Calculated properties

compound  case  theory  remark  Fermi contact term for ⁶⁹Ga [MHz]  axial hyperfine coupling constant b of ⁶⁹Ga (with A∥ = a + 2b) [MHz]
monoclinic Ga2O3  Hf_Ga–V_Ga center, charge 0, spin 1, on the Ga site with 4 O at a mean 1.84 Å and the Ga site with 4 O at a mean 1.84 Å, about C2h symmetry, nucleus: Ga with 6 O at 1.92 to 2.08 Å, 1.98 Å from the atom with the most spin, mean of 4 alike  HSE  the isotropic part lacks core polarization  -41.7  -0.29
wurtzite GaN  B_Ga–Mg_Ga center, charge 0, spin 1/2, about C1 symmetry, nucleus: Ga with 4 N at 1.88 to 1.95 Å, 1.94 Å from the atom with the most spin  HSE  the isotropic part lacks core polarization  -94.1  0.73
3C-GaP  W_Ga, charge +1, spin 1, about Td symmetry, nucleus: Ga with 4 P at 2.36 to 2.37 Å, 7.71 Å from the atom with the most spin, mean of 12 alike  PBEsol on HSE06 geometries  the isotropic part lacks core polarization  2.99  0.29
ZB AsGa  Ta_i, charge +1, spin 1, about C3v symmetry, nucleus: Ga with 4 As at 2.44 to 2.48 Å, 4.75 Å from the atom with the most spin, mean of 3 alike  DD-PBE0 on HSE06 geometries  the isotropic part lacks core polarization  8.13  0.34